First-principles data

Crystal; Space group; Case; Method; Result
BaPbSn2O6; Pmm2, orthorhombic; neutral Ba_{i}, 40-atom cell; HSE06; "calculated largest E_g near the Fermi energy 1.575 eV; calculated energy gap between occupied and unoccupied states 0.000 eV"
Ga7P4As3; Cm, monoclinic; neutral As_{Ga} (site 7 of 7), 42-atom cell; TPSSh; "calculated largest E_g near the Fermi energy 0.805 eV; calculated energy gap between occupied and unoccupied states 0.805 eV"
InGa2AlSb4; I-4, tetragonal; -; HSE03; "calculated largest E_g near the Fermi energy 0.800 eV; calculated energy gap between occupied and unoccupied states 0.800 eV"
K3CuC4N4; R3c, rhombohedral; -; HSE06; "calculated largest E_g near the Fermi energy 5.659 eV; calculated energy gap between occupied and unoccupied states 5.659 eV"
CdZn3Se2Te2; P3m1, trigonal; Hg_{Cd}, 1 in 4; HSE06; "calculated largest E_g near the Fermi energy 0.755 eV; calculated energy gap between occupied and unoccupied states 0.755 eV"
ZnAl4O7; C2/c, monoclinic; neutral Zn_{Al} (site 2 of 2), 48-atom cell; M06-SX; "calculated largest E_g near the Fermi energy 3.372 eV; calculated energy gap between occupied and unoccupied states 2.331 eV; net μ_spin per cell 1 Bohr magnetons; maximum spin magnetic moment on a single atom 0.693 Bohr magnetons"
Bi4Sb2SeTe8; P3m1; -; CAM-B3LYP; "calculated largest E_g near the Fermi energy 2.659 eV; calculated energy gap between occupied and unoccupied states 2.659 eV"
HgZnS2; Pm, monoclinic; neutral S_{i}, 24-atom cell; HSE06; "calculated largest E_g near the Fermi energy 1.411 eV; calculated energy gap between occupied and unoccupied states 1.411 eV"